r2SCAN gives monoclinic ordered Cs0.5Na0.5NbO3 (Pm) (remark: without LO-TO splitting) a top zone-centre optical mode of 857 cm⁻¹. MACE-MPA-0+D3(BJ) (machine-learned potential) gives cubic LiNbOsPb (F-43m) (remark: without LO-TO splitting) a top zone-centre optical mode of 380 cm⁻¹. PBEsol gives monoclinic ordered Sn0.125Ge0.125Si0.75 (Pm) (+0.75% shear strain between [100] and [001]) (remark: without LO-TO splitting) a top zone-centre optical mode of 492 cm⁻¹. PBEsol predicts that Al3P2As (I-4m2) (-0.5% biaxial strain in the (110) plane) (remark: without LO-TO splitting) has a top zone-centre optical mode of 437 cm⁻¹. rVV10 gives PdTeSe4 (C2/m) (remark: without LO-TO splitting) a top zone-centre optical mode of 212 cm⁻¹. r2SCAN gives Ta3Cr (P4/mmm) (-2% biaxial strain in the (100) plane) (remark: without LO-TO splitting) a top zone-centre optical mode of 265 cm⁻¹. HSE06 predicts that monoclinic BiCdK3MgO6 (C2) (remark: without LO-TO splitting) has a top zone-centre optical mode of 549 cm⁻¹. r2SCAN predicts that ZnCd2C3N6 (C2/m) (-1% biaxial strain in the (010) plane) (remark: without LO-TO splitting) has a top zone-centre optical mode of 2060 cm⁻¹. AM05 predicts that Pd3Ga (Pm-3m) (remark: without LO-TO splitting) has a top zone-centre optical mode of 231 cm⁻¹. r2SCAN gives cubic ordered Sc0.25In0.75N (P-43m) (remark: without LO-TO splitting) a top zone-centre optical mode of 618 cm⁻¹. HSE06 gives LaTiAu2Ga (I-4m2) (remark: without LO-TO splitting) a top zone-centre optical mode of 207 cm⁻¹. PBEsol gives tetragonal AsGa4NP2 (I-42m) (+5.4% shear strain between [110] and [001]) (remark: without LO-TO splitting) a top zone-centre optical mode of 548 cm⁻¹. r2SCAN predicts that VAuAl (P63/mmc) (remark: not the ground state; without LO-TO splitting) has a top zone-centre optical mode of 313 cm⁻¹. PBEsol predicts that rhombohedral AgBr6LiSn2 (R3) (on the lattice of NaLiSn2Br6) (remark: without LO-TO splitting) has a top zone-centre optical mode of 202 cm⁻¹. HSE06+D3(BJ) predicts that triclinic AuF6O2 (P-1) (at 1 GPa) (remark: without LO-TO splitting) has a top zone-centre optical mode of 2009 cm⁻¹. PBEsol gives MgHfAgZn (F-43m) (remark: without LO-TO splitting) a top zone-centre optical mode of 248 cm⁻¹. r²SCAN+rVV10 gives monoclinic Br2PtS (P21/m) (remark: without LO-TO splitting) a top zone-centre optical mode of 395 cm⁻¹. PBEsol gives SrMgPtGe2 (I-4m2) (remark: without LO-TO splitting) a top zone-centre optical mode of 287 cm⁻¹. r2SCAN predicts that tetragonal Bi2Mg2Sr (I4/mmm) (+2% biaxial strain in the (001) plane, other dimensions held) (remark: without LO-TO splitting) has a top zone-centre optical mode of 241 cm⁻¹. HSE06 gives LaZnGa2 (R-3m) (remark: without LO-TO splitting) a top zone-centre optical mode of 201 cm⁻¹. GFN1-xTB (tight binding) predicts that orthorhombic Al3Ga2InP6 (Pmm2) (remark: without LO-TO splitting) has a top zone-centre optical mode of 399 cm⁻¹. rVV10 predicts that rhombohedral Br2CY2 (R-3m) (+2.4% shear strain between [11-20] and [0001]) (remark: without LO-TO splitting) has a top zone-centre optical mode of 488 cm⁻¹. SOGGA11 predicts that tetragonal ordered Mg0.25Cd0.25Hg0.5Se (I-42m) (remark: without LO-TO splitting) has a top zone-centre optical mode of 246 cm⁻¹. SevenNet-0 (machine-learned potential) gives orthorhombic C4Mn (Pnnm) (on the lattice of MnB4) (remark: without LO-TO splitting) a top zone-centre optical mode of 1246 cm⁻¹. r2SCAN predicts that rhombohedral Bi2PS (R-3m) (remark: without LO-TO splitting) has a top zone-centre optical mode of 217 cm⁻¹. PBEsol gives Mn3Si (P63/mmc) (on the lattice of Mn3Ge) (remark: without LO-TO splitting) a top zone-centre optical mode of 354 cm⁻¹. PBEsol gives LiBaAs (P-6m2) (remark: without LO-TO splitting) a top zone-centre optical mode of 363 cm⁻¹. HISS gives hexagonal Al6Ga2Ru (P-62m) (remark: without LO-TO splitting) a top zone-centre optical mode of 349 cm⁻¹. PBEsol gives FeAsS (P21/c) (at 4.5 GPa) (remark: without LO-TO splitting) a top zone-centre optical mode of 490 cm⁻¹. PBEsol gives monoclinic ordered HgSe0.5S0.5 (C2/m) (on the lattice of Pb2SeS) (remark: without LO-TO splitting) a top zone-centre optical mode of 328 cm⁻¹. r2SCAN gives tetragonal NbRu2Ti (P4/mmm) (+1.2% shear strain between [100] and [001]) (remark: without LO-TO splitting) a top zone-centre optical mode of 257 cm⁻¹. r2SCAN gives monoclinic ordered Mg0.4Cd0.2Hg0.2Zn0.2S (Cm) (remark: without LO-TO splitting) a top zone-centre optical mode of 357 cm⁻¹.